compound; system; method; remark; result
*SiH(CH3)2 → *Si(CH3)2 + *H over Mo(110); -; harmonic transition-state theory on rev-vdW-DF2; this method missed its lab check on barriers; "log10 k_f(200 °C) in s⁻¹ 12.5; log10 k_f(300 °C) in s⁻¹ 12.7; log10 k_f(400 °C) in s⁻¹ 12.9; lg(k_rev/s⁻¹) at 300 °C, site-normalised, unit coverages 10.9"
LiNbO3-type LiTaO3; yttrium atom occupying a lithium lattice site (YLi); DD-RSH-CAM; -; "shortest Y–O bond length, q = +2 2.16 angstrom; Y displacement from the ideal lattice site, charge state +2 0.30 angstrom; shortest Y–O bond length, q = +1 2.16 angstrom; Y displacement from the ideal lattice site, charge state +1 0.22 angstrom"
third transition state in the aqueous cleavage of the Si-N bond of Si(OH)3-NHSiH3 (a cluster model of silicon nitride) by acid hydrolysis with H3O⁺; "3 further explicit waters, etchant at 1 mol/L, associative path; at this point: Si-N breaks"; ωB97M-V/SMD//B3LYP-D4; -; "Wiberg bond order between the central Si and the leaving N 0.23; net atomic charge of the silicon centre from intrinsic atomic orbitals 1.89 e; q_IAO(leaving N) -0.98 e"
W(110) whose terrace holds 8.0 F atoms per nm²; etch step *WOF3 + *F → WOF4(g) (the W is an adatom, and takes F from the terrace), 1.13 nm² cell; r2SCAN+rVV10; not checked against measurements; "E_a 0.90 eV; reverse activation energy from an intermediate 0.06 eV; largest cumulative energy rise from any state to a later one on the reaction and desorption pathway 3.94 eV"
amorphous phase of In-Ga-Zn-O with 4:2:3 cation stoichiometry; "Ga atom (neighbours O at 1.84, 1.87, 1.93 and 2.15 Å; H at 1.73 Å; nearest metal Ga at 3.10 Å; 1.73 Å from the defect) at an O vacancy holding one H (charge +1; as H on metal; the missing O was bonded to 2 In and 1 Ga; nearest metals Ga at 1.7 Å, In at 2.2 Å, In at 2.3 Å, Zn at 2.7 Å and Zn at 3.5 Å)"; r2SCAN ΔSCF; "not checked against measurements; a learned potential made the glass; without the cell's charged background, about 0.2 eV higher per unit of positive charge"; Ga 2p binding energy relative to the average for gallium in the defect-free film 0.20 eV
amorphous phase of In-Ga-Zn-O with 1:1:2 cation stoichiometry; "O atom (bonded to 1 Ga and 3 Zn; 2.87 Å from the defect) at an O vacancy (charge 0; the missing O was bonded to 2 Ga and 1 Zn; nearest metals Ga at 1.4 Å, Ga at 1.4 Å, Zn at 2.1 Å, In at 3.1 Å and Zn at 3.2 Å)"; r²SCAN; "not checked against measurements; a learned potential made the glass; with the core hole its sign may differ"; "O 1s XPS binding energy shift (initial-state approximation) referenced to the mean of all O sites in the defect-free film 0.47 eV; initial-state oxygen 1s core-electron binding energy minus that of the same atom without the defect 0.55 eV"
reaction RhCp(CO)2* → RhCp(CO)* + CO* on Si-terminated MnP-type RhSi(011) (axes b < a < c); -; RPBE//rev-vdW-DF2; this method puts whole depositions too far uphill; ΔE_rxn (species adsorbed separately) -0.66 eV
an adlayer of vtms on Cu(111); 1.41 nm² cell, vtms: vinyltrimethylsilane, SiC5H12; optB88-vdW//rev-vdW-DF2; "not checked against measurements; at best metastable in rev-vdW-DF2"; ΔE_ads per adsorbate (mean, 2.8 nm^-2, negative = exothermic) -0.67 eV
amorphous WO3 with an OH density of 4.1 nm⁻², as a model of native W oxide; "MoCl5 adsorbed on a full inhibitor layer of butylphosphonic acid (bound by BuPO3H2 + OH* → PC4H10O3* + H2O; 1.4 per nm²), 1.46 nm² cell"; optB88-vdW//r2SCAN+rVV10; "not checked against measurements; one patch of a glass that a learned potential made"; adsorption energy for molecular (undissociated) adsorption, negative if favourable -0.98 eV
gas-phase ion-pair formation e⁻ + Ta(allyl)Cl4 → Ta(allyl)Cl3⁺ + Cl⁻ + e⁻; -; PBE0-D3(BJ)//ωB97X-D3(BJ); not checked against measurements; minimum energy thermochemically required for the reaction at 0 K 6.75 eV
clean TiN(100) slab; "N atom (in C6H18HfN3; bonded to 2 C and Hf) of the adsorbed product of the step Hf(NMe2)4 → Hf(NMe2)3* + NMe2*, coverage 0.86 per nm²"; r2SCAN on r2SCAN+rVV10 geometries; "the program warned about the relaxation's electronic state; the product may have lower forms"; initial-state Bader charge of N (no core hole) -1.32 e
gaseous tBuNH2; name: tert-butylamine; PBE0-D3(BJ)//ωB97X-D3(BJ); -; "vertical ionization energy 9.10 eV; adiabatic ionization energy (AIE) 8.35 eV"
Σ51 (551)[1-10] symmetric tilt grain boundary in rock-salt TiC; -; r²SCAN; not checked against measurements; "GB energy 1.848 J/m^2; grain-boundary free volume per unit area 0.22 angstrom"
overall reaction NbF5(g) + (13/2) Si2H6(g) = NbSi2(s) + (5/4) SiF4(g) + (39/4) SiH4(g); -; rev-vdW-DF2; this method missed its lab check, putting depositions too far uphill; "ΔE_rxn (electronic) -4.48 eV; reaction free energy at 200 °C with each gas at 1 bar -5.86 eV; reaction free energy at 300 °C with each gas at 1 bar -6.11 eV; reaction free energy at 400 °C with each gas at 1 bar -6.35 eV"
electron-induced dipolar dissociation of gaseous BCl3 into Cl⁻ and BCl2⁺; -; B2GP-PLYP-D3(BJ)//ωB97X-D3(BJ); not checked against measurements; minimum energy thermochemically required for the reaction at 0 K 8.80 eV
low-cristobalite SiO2(101) carrying 4.9 single silanol (≡Si–OH) sites per nm²; etch step (*O)3SiF + COF2(g) → (*O)2SiF2 + *OCOF (COF2 breaking the Si-O back bond), 1.63 nm² cell; HSE06-D3(BJ)//r2SCAN+rVV10 with a CCSD(T) cluster correction; r2SCAN+rVV10 missed its lab check on barriers; "ΔE‡ relative to the adsorbed reactants 2.19 eV; transition-state energy relative to the separated reactants 1.77 eV; reverse activation energy 1.71 eV"